First-principles data

When a (001) slab of iron monoboride (FeB) (space group Cmcm) (FeB termination above FeB) is calculated with r2SCAN, the site-projected magnetic moment of the outermost Fe atoms is 2.07 μ_B.